Computed values

When In on Si's site next to a vacancy of Si in diamond cubic Si (Fd-3m) (net spin 1 μB at charge 0 and 2 μB at charge -1) is calculated with DD-r2SCAN (remark: it has rearranged away from the named sites; the spin is unsure; such values missed their lab check), the FWHM at 0 K of the luminescence from electron capture by a centre of charge 0 is 0.07 eV and the PL FWHM (0 K, hole capture, initial charge -1) is 0.06 eV.
When the reaction Ga(C2H5)3(g) → Ga(C2H5)2* + C2H5* (dissociative adsorption; Ga(C2H5)2 goes to the P atom and C2H5 to the In atom) at two top atoms that surface each other across a trough (bare In and bare P) on clean InP(110) (1.47 nm² cell) is calculated with r2SCAN+rVV10, the zero-point vibrational energy (ZPVE) correction to the barrier height, measured from the adsorbed state is -0.02 eV, the ΔZPE of the transition state relative to the separated reactants is -0.03 eV, the ZPE correction to the adsorption energy of the unreacted adsorbed state is -0.01 eV and the difference in zero-point energy between the product and the separated reactants (product minus reactants) is 0.00 eV.
We ran HISS on a Si dangling bond with two Si back bonds and one O back bond near the Si(001)/HfO2 interface after Cl addition (0.6 Å into the Si from interface 2, the lower (001) face of Si against HfO2) (remark: one site in one model; the site was built around H, so may be tight; a lower structure may be missing; not checked against measurements) and found that its binding energy of Cl relative to a free Cl atom (positive if bound), charge state 0 before and after binding is 4.15 eV, its Eb vs. free Cl atom (EF = EV of Si, positive if bound) is 3.69 eV, its BE relative to gas-phase atomic Cl (EF = (EC + EV)/2 of Si, positive = favorable binding) is 4.15 eV and its Eb vs. free Cl atom (EF = EC of Si, positive if bound) is 4.08 eV.
When an isolated neutral Be–Al atom pair (lowest electronic state found, spin-unrestricted) is calculated with scalar-relativistic r2SCAN, the Nα − Nβ at R = 1.2 Å is 3, the Nα − Nβ at R = 1.3 Å is 3, the Nα − Nβ at R = 1.4 Å is 3, the Nα − Nβ at R = 1.5 Å is 3, the Nα − Nβ at R = 1.6 Å is 3 and the Nα − Nβ at R = 1.8 Å is 3.
We ran PBEsol (partly with r2SCAN force constants) + T-matrix and Boltzmann transport on Co substituting for In in rhombohedral ZnInGaO4 (indium gallium zinc oxide) (#160) (ordered model, neutral, 1e20 defects/cm³, averaged over directions) (remark: the same calculation in r2SCAN missed its lab check; the real, disordered material conducts heat much less well) and found that its lattice thermal conductivity κL at 200 K is 36.1 W/m·K, its lattice thermal conductivity κL at 400 K is 15.3 W/m·K and its lattice thermal conductivity κL at 600 K is 9.63 W/m·K.
We ran RPBE on a supported In_2 cluster on bare TiN(100) (lowest form found, unreacted with the surface) (remark: the same calculation in r2SCAN+rVV10 missed its lab check) and found that its cluster binding energy per atom vs. separated adatoms on the surface (positive = bound) is 0.36 eV, its energy required to detach a single atom from the cluster onto the bare surface as an isolated adatom is 0.71 eV and its average binding energy per atom of the supported cluster, free-atom reference (positive = bound) is 1.48 eV.
When Rh(acac)(CO)2 adsorbed on Rh(111) precovered with 10.2 O per nm² (1.57 nm² cell, acac: acetylacetonate) is calculated with optB88-vdW//rev-vdW-DF2 (remark: the same calculation in rev-vdW-DF2 missed its lab check on clean surfaces; it binds differently on the clean surface), the E_ads − E_ads(clean surface), positive if weaker is 1.87 eV.
When HCOOH adsorbed on amorphous Al2O3 with 7.2 OH per nm² (coverage 0.90 per nm², intact) is calculated with HSE06-D3//r2SCAN+rVV10 (remark: not checked against measurements; one small patch, and a learned potential made the glass; the surface is metastable, as it has a lower form; at best metastable, as a reacted form is lower in r2SCAN+rVV10), the ΔE_ads (negative means binding) is -1.18 eV.
We ran r2SCAN+rVV10 on rutile TiO2 with 1 Ti replaced by Zr in a supercell of 8 formula units ((110) film at -2% biaxial strain, space group Imm2, the ideal rutile cell's axes a ≤ b) (remark: not checked against measurements; for one orientation of the dopants) and found that its lattice parameter along the a axis is 4.606 Å, its lattice parameter b is 4.606 Å, its unit-cell dimension c is 2.932 Å, its formula-unit volume is 31.09 Å3 and its maximum deviation of the cell angles from 90° is 1.1 deg.
We ran RPBE on r2SCAN geometries on Cu on Ta's site in amorphous TaN (mean over sites) (remark: not checked against measurements; a learned potential made the glass) and found that its formation energy of the substitutional atom, bulk Cu and Ta references is 1.99 eV.
We ran r2SCAN+rVV10 on (3-aminopropyl)triethoxysilane adsorbed on a-HfO2 with an OH site density of 6.7 sites/nm² (1.19 nm² cell) (remark: one patch of a glass that a learned potential made) and found that its supercell dipole moment change due to adsorption, positive when the positive end points to the vacuum is 0.74 e Å, its zero-point vibrational energy correction to E_ads is 0.13 eV and its ΔS_ads (harmonic, 250 °C, 1 bar) is -252 J/(mol K).
We ran r2SCAN+rVV10 on the reaction O-SiMe2(NMe2)* + H2 → O-SiHMe2* + HNMe2 (co-reactant's ligand exchange; following O-H* + SiMe2(NMe2)2 → O-SiMe2(NMe2)* + HNMe2; the grafted Si is bonded to one O of the surface) on α-cristobalite SiO2(101) with 4.9 single silanols per nm² (1.63 nm² cell) (remark: not checked against measurements) and found that its binding energy before reaction (negative if bound) is -0.07 eV, its reaction energy from separated reactants to separated products is 1.00 eV, its reaction energy from separated reactants to adsorbed products, before desorption is 0.77 eV and its desorption energy of the gas-phase product is 0.23 eV.
We ran r2SCAN ΔSCF on r2SCAN+rVV10 geometries on a surface Ru atom (bonded to 9 Ru, and to Br of the adsorbate; 1.2 Å below the adsorbate-free surface's top heavy atom; one of 2 alike) beside intact adsorbed HfBr4 on 0.25 ML O(hcp)/Ru(0001)-(2×2) (coverage 0.99 per nm²) (remark: its lab check passed, but had no case like this; partly dissociated, with a bond stretched by over 18%; a bond of the surface opens) and found that its BE(Ru 3d5/2) relative to the Fermi edge with single-line experimental calibration is 279.56 eV, its Ru 3d5/2 binding energy shift relative to the substrate peak is -0.43 eV, its initial-state Ru 3d5/2 chemical shift referenced to the substrate signal is -0.38 eV and its final-state contribution to the Ru 3d5/2 core-level shift relative to the substrate peak is -0.05 eV.
When a single layer of SnS-type SnSe (in a form with the polar displacement turned along the zigzag axis, on the polar form's lattice) is calculated with r2SCAN meta-GGA (remark: not checked against measurements), the total energy minus that of the polar form is 140.39 meV per 4-atom cell.
When an O atom (bonded to 1 In and 3 Zn; to 2 In and 2 Zn without the defect; 3.04 Å from the defect) at interstitial H (charge -1; as a hydroxyl; nearest metals Zn at 2.4 Å, In at 2.5 Å, In at 2.6 Å, In at 2.9 Å and In at 3.1 Å) in amorphous multicomponent oxide with In, Ga and Zn cations in a mole ratio of 5:1:3 is calculated with LAK on r2SCAN geometries (remark: such values missed their lab check; a learned potential made the glass; it may ionize in a larger cell; metals trap two of the electrons, and in HSE06 such forms are almost never as stable as charge +1; includes a lasting rearrangement of the glass), the oxygen-17 quadrupolar coupling C_Q is 2.00 MHz.
When the gas-phase reaction Pd(triaz)2 → Pd(triaz) + triaz (triaz: 1,3-diisopropyltriazenido) is calculated with r2SCAN-D4//PBE0-D3(BJ) (remark: not checked against measurements), the BDE at 298 K is 315.6 kJ/mol.
We ran optB88-vdW//r2SCAN+rVV10 on the reaction O-H* + Ru(tmm)(CO)3 → O-Ru(CO)3(tmm·H)* (Ru(tmm)(CO)3 = tricarbonyl(trimethylenemethane)ruthenium) at a full inhibitor layer of butanethiol (bound by BuSH + OH* → C4H9S* + H2O; 2.7 per nm²) on a-TiO2 with an OH site density of 4.1 sites/nm² (1.46 nm² cell) (remark: not checked against measurements; a surface atom is drawn up, over an unknown barrier; one patch of a glass that a learned potential made) and found that its ΔEr for forming the adsorbed products from the non-interacting reactants is -0.54 eV.
When the gas-phase reaction Mo(NtBu)2(NEt2)2 → Mo(NtBu)2(NEt2) + NEt2 is calculated with a collision-limit estimate on PBE0-D3(BJ) (remark: not checked against measurements), the log10 of the upper-bound first-order rate constant (s⁻¹) in the high-pressure limit at 200 °C is -12.4, the log10 of the upper-bound first-order rate constant (s⁻¹) in the high-pressure limit at 300 °C is -6.5 and the log10 of the upper-bound first-order rate constant (s⁻¹) in the high-pressure limit at 400 °C is -2.3.
When W in an interstitial position in wurtzite cadmium sulphide is calculated with DD-RSH-CAM (remark: a lower state may be missing; a further charge may be stable; this method missed its lab check), the max. stable charge state q is 3 e and the lowest stable defect charge state is 0.00 e.
We ran HISS on Ca substituting for Al in w-aluminum nitride (net spin 2 μB at charge +1 and 1 μB at charge 0) (remark: this method missed its lab check) and found that its charge-state transition level (+1/0) referenced to the VBM is 0.91 eV and its donor ionization energy (+1/0) is 5.71 eV.
When polar orthorhombic (Pca21) HfO2 with Ga on 12.5% of the cation sites and Nb on 12.5% of the cation sites (stress-free, one quasi-random Hf24Ga4Nb4O64 cell, uniform polarization reversal with oxygen crossing the cation planes, through Pbcm) is calculated with DFT-LDA (remark: the same calculation in r2SCAN+rVV10 missed its lab check; real films switch at far lower fields), the forward intrinsic coercive field (maximum-slope estimate from the switching path) is 14.1 MV/cm and the homogeneous-switching coercive field from the path's steepest slope, backward is 13.3 MV/cm.
We ran r2SCAN+rVV10 on a free-standing (112) film of 4 cation layers cut from tetragonal (P42/nmc) ZrO2 (indexed on a 3.6 × 3.6 × 5.2 Å cell, bare) (remark: not checked against measurements; the film left that phase as it relaxed, and what it became depends on the search) and found that its slab energy in excess of the bulk crystal divided by the total area of both surfaces is 1.657 J/m^2, its ΔE_tot w.r.t. the bulk P21/c phase is 1017.4 meV per cation and its magnitude of the vacuum-level offset between the two faces is 0.00 eV.
When isolated Sr atom on suspended pristine bilayer SiO2 (hexagonal) (at the transition state for passing through) is calculated with r2SCAN+rVV10, the E_def of the sheet is 0.64 eV.
When the CHCHCH* fragmentation step giving C2H2* + CH* on an Ni(111) slab is calculated with RPBE//rev-vdW-DF2 (remark: not checked against measurements), the ΔE_rxn (species adsorbed separately) is -0.25 eV.
We ran r2SCAN meta-GGA on an O atom (bonded to 1 Ga and 2 Zn; 2.35 Å from the defect) at interstitial H (charge -1; as a hydroxyl; nearest metals Ga at 2.5 Å, Ga at 2.5 Å, Zn at 2.6 Å, Zn at 2.7 Å and Ga at 3.1 Å) in amorphous Ga-Zn-O with Ga:Zn = 2:1 (remark: not checked against measurements; a learned potential made the glass; metals trap two of the electrons, and in HSE06 such forms are almost never as stable as charge +1; includes a lasting rearrangement of the glass; without the cell's charged background, about 0.2 eV higher per unit of positive charge; with the core hole its sign may differ) and found that its initial-state O 1s core-level binding energy shift relative to the O average in the defect-free film is -0.29 eV and its defect-induced initial-state shift in the O 1s binding energy of the same atom is 0.16 eV.
We ran DFT (PBEsol) on S at the coincidence interface of Rh(111) with N-terminated WC-type TaN(0001) (one solute atom per 1.00 nm², matched at 16:13 surface cells, rotated by 13.9°, TaN strained by 1.5% and 1.5%) (remark: the same calculation in r2SCAN missed its lab check; an idealized interface, with no sites tried inside the TaN; the fracture surfaces are metastable) and found that its Δ(2γ_int) per solute atom in the Rice-Wang model, solute on the Rh fracture surface (negative = embrittling) is -2.22 eV.
When the gas-phase reaction In(OiPr)3 → InH(OiPr)2 + Me2CO is calculated with ωB97M-V//PBE0-D3(BJ) (remark: not checked against measurements), the ΔH_298K for the reaction is 68.5 kJ/mol, the ΔrG (298 K, 1 bar) is 6 kJ/mol, the ΔrG (500 K, 1 bar) is -39 kJ/mol and the ΔrG (700 K, 1 bar) is -83 kJ/mol.
We ran PBEsol ΔSCF on r2SCAN+rVV10 geometries on a surface Mo atom (bonded to O and 10 Mo, and to O of the adsorbate; 1.0 Å below the adsorbate-free surface's top heavy atom) beside intact adsorbed CO2 on Mo(110), with half a layer of O in threefold hollows (2×1) (coverage 0.89 per nm²) and found that its BE(Mo 3d5/2) relative to the Fermi edge with single-line experimental calibration is 228.25 eV and its Mo 3d5/2 binding energy shift relative to the substrate peak is 0.36 eV.
We ran transition-state theory on rev-vdW-DF2//r2SCAN+rVV10 on the reaction Mo(CO)6 → Mo(CO)5* + CO at a full inhibitor layer of acetylacetone (enol) (bound by Hacac + NH2* → C5H7O2* + NH3; 3.4 per nm²) on a-Si3N4 with 4.3 NH2/nm² and 4.3 NH/nm² (1.16 nm² cell, gas at 10 Pa) (remark: not checked against measurements; from a constrained structure, not a true saddle; its edge-sharing tetrahedra may be unusually reactive; one patch of a glass that a learned potential made; the final products' energy is unknown; the slab has a lower form; with estimated vibrations) and found that its log10 of the net rate per site in s⁻¹ at 150 °C, ignoring competing reactions is -69.8, its log10 of the net rate per site in s⁻¹ at 250 °C, ignoring competing reactions is -56.5 and its log10 of the net rate per site in s⁻¹ at 350 °C, ignoring competing reactions is -47.5.
We ran harmonic transition-state theory on RPBE//rev-vdW-DF2 on CH3O(ads) → CH3(ads) + O(ads) on Ti5Si3(0001) with mixed Si/Ti termination (remark: its magnetic state may differ from rev-vdW-DF2's; the program warned about an electronic state) and found that its log10 of the forward rate constant in s⁻¹ at 200 °C is 3.9, its log10 of the forward rate constant in s⁻¹ at 300 °C is 5.5 and its log10 of the forward rate constant in s⁻¹ at 400 °C is 6.7.
When the MoO2Cl2 adsorbate on the mixed molybdenum/nitrogen termination of beta-Mo2N(001) is calculated with RPBE//rev-vdW-DF2 (remark: the same calculation in rev-vdW-DF2 missed its lab check on binding energies), the harmonic Gibbs free energy of adsorption at 10 Pa and 200 °C is -2.08 eV, the harmonic Gibbs free energy of adsorption at 10 Pa and 300 °C is -1.78 eV and the harmonic Gibbs free energy of adsorption at 10 Pa and 400 °C is -1.48 eV.
We ran r2SCAN meta-GGA on cubic Pt (platinum) (#225) (in shear on (001) along [100], other stresses relaxed) (remark: a lower, probably false magnetic state was set aside) and found that its volumetric strain at a shear strain of 1.4% is 0.0 %, its volumetric strain at a shear strain of 2.4% is 0.0 %, its volumetric strain at a shear strain of 3% is 0.1 %, its volumetric strain at a shear strain of 3.5% is 0.1 %, its volumetric strain at a shear strain of 4.4% is 0.1 % and its volumetric strain at a shear strain of 4.7% is 0.2 %.